Simulation summary

With DFT-PBE, we obtain for the magnesium lead oxide MgPbO3 (R3c) a formation energy of -1.62 eV per atom. With r2SCAN+rVV10, we obtain for SbVC2 (P6_3mc) (remark: doubtful: it includes the strain energy of another functional's geometry) a formation energy of 0.75 eV per atom.